DFT results

With LAK on r2SCAN geometries, we obtain for a Ga atom (neighbours O at 1.88, 1.89 and 1.90 Å; nearest metal Ga at 3.03 Å; 2.27 Å from the defect) with the most spin in its sphere at an O vacancy holding one H (charge 0; as H on metal; the missing O was bonded to 3 Ga; nearest metals Ga at 1.9 Å, Ga at 2.1 Å, Ga at 2.3 Å, Ga at 3.1 Å and Ga at 3.1 Å) in amorphous Ga2O3 (remark: a learned potential made the glass; this form is never the stable one in HSE06) a l = 0 component of the spin population in the atom's PAW augmentation sphere of 0.192 electrons, a n_p↑ − n_p↓ within the atomic PAW sphere of 0.100 electrons and a d-orbital spin population in the atom's PAW sphere of 0.006 electrons.
Calculations on a single Pb adatom on Nb(110) with PBEsol (remark: the same calculation in r2SCAN+rVV10 missed its lab check on metal adatoms) yield a ΔE_ads from the free atom (negative = exothermic) of -3.956 eV.
Calculations on an O atom (in OH; bonded to H, and to S of the surface; accepting an H bond from S, donating an H bond to S) of reacted atomic O (turned into OH (with H from the slab, on S)) on zinc-blende ZnS(110), with one H2S for each top Zn, a third of them split into SH and H (coverage 0.82 per nm²) with PBEsol ΔSCF on r2SCAN+rVV10 geometries (remark: not checked against measurements; the surface is metastable, as it has a lower form; other products may be lower; less sure, as electrons probably drifted into a level that the hole pulls down) yield an O 1s core-level shift with respect to O bound to 2 H atoms in gaseous H2O of -2.33 eV.
With rev-vdW-DF2, we obtain for the reaction Ir(acac)(CO)2* → Ir(CO)2* + acac* on Ir(111) precovered with 5.6 NH per nm² (1.61 nm² cell, acac: acetylacetonate) (remark: the layer has a lower arrangement that the search missed; the barrier may be far too high, as the path may not begin at the reactant's lowest pose; the layer rearranges into a higher form than its reference, and a lower one may exist; the search may have missed a lower arrangement of the layer; DFT didn't follow the whole path) a d(Ir–O) at the transition state for the bond being cleaved of 2.42 Å, an abs(ν_imag) at the TS, rigid slab of 37 1/cm, a Bader charge on the adsorbate in the transition state (net) of -0.80 e and a zero-point energy correction to the forward activation energy of -0.09 eV.
Calculations on the reaction O-SiH(NMe2)2* + H2O → O-Si(NMe2)2(OH)* + H2 (co-reactant's ligand exchange; following O-H* + SiH(NMe2)3 → O-SiH(NMe2)2* + HNMe2; the grafted Si is bonded to one O of the surface) on α-cristobalite SiO2(101) with a single-silanol surface concentration of 4.9 × 10¹⁴ cm⁻² (cell area 1.63 nm²) with transition-state theory on r2SCAN+rVV10 (remark: this method missed its lab check on barriers; a higher saddle may lie on the way) yield a lg(k/s⁻¹) for passage over the barrier from the adsorbed state at 300 °C of -0.9 and a lg(k/s⁻¹) for passage over the barrier from the adsorbed state at 400 °C of 0.9.
With HSEsol, we obtain for Hf incorporated on the In sublattice adjacent to Mg incorporated on the In sublattice (Hf_{In}–Mg_{In}) in cubic In2O3 (ground-state structure at each charge state q) (remark: not checked against measurements) an E(+/0) - E_VBM of 0.32 eV, a ∂(ε(+1/0) − E_VBM)/∂P of -7 meV/GPa and a pressure coefficient of the depth of the (+1/0) charge transition level below the conduction band edge of 42 meV/GPa.
With transition-state theory on r2SCAN+rVV10, we obtain for the reaction Si-H + H2S → Si-SH + H2 of one molecule with one Si-H bond in hydrogenated amorphous SiC with 42 atomic percent hydrogen (simulated as Si40C44H60) (one representative scissile bond of 1.51 Å, first coordination shells: 1 H and 3 C around the attacked Si, 1 Si around the leaving H) (remark: not checked against measurements; the glass is a bond-switching model; no tunnelling or back reaction) a base-10 logarithm of the ZPE-inclusive rate prefactor in s⁻¹ at 25 °C of 14.0, a log10 of the rate constant in s⁻¹ from the pre-reaction complex at 400 °C of -5.3, a log10 of the number of reactions per bond per second at 400 °C when equilibrated with the gas at 1 bar of -14.7, a base-10 logarithm of the ZPE-inclusive rate prefactor in s⁻¹ at 400 °C of 13.3, a log10 of the rate constant in s⁻¹ from the pre-reaction complex at 900 °C of 2.5 and a log10 of the number of reactions per bond per second at 900 °C when equilibrated with the gas at 1 bar of -6.0.
With HSE06-D3(BJ)//r2SCAN+rVV10, we obtain for the etch step (*N)(*O)2SiF + HF(g) + H2O(g) → (*N)(*O)SiF2 + *OH + H2O(g) (HF breaking the Si-O back bond, with H2O as the proton's relay) on amorphous Si2N2O with 1.7 NH2, 3.4 OH and 3.4 NH per nm² (at the Si that starts bonded to F at 1.59, O at 1.62, O at 1.62 and N at 1.70 Å, whose 1.62 Å bond breaks, 1.18 nm² cell) (remark: not checked against measurements; its edge-sharing tetrahedra may be unusually reactive; one patch of a glass that a learned potential made; one site of one small amorphous model; the surface is metastable, as it has a lower form) a ΔE_rxn with reactants and products at infinite separation of -0.13 eV and a relative energy of the adsorbed product state (separated reactants = 0) of -0.73 eV.